First-principles data

At the PBEsol on HSE06 geometries level, Sn on the As site (Sn_As) in cubic GaAs (charge 0, spin 1/2, about C1 symmetry, nucleus: As with 4 Ga at 2.44 to 2.46 Å, 4.06 Å from the atom with the most spin) (remark: probably depends on the cell's size; sensitive to the k-mesh; the isotropic part lacks core polarization; in a test radical the isotropic part was over 25% off the all-electron value) shows a ⁷⁵As isotropic hyperfine coupling constant a_iso of 8.99 MHz and a ⁷⁵As dipolar hyperfine coupling A_dip (A∥ = A_iso + 2A_dip) of 15.0 MHz.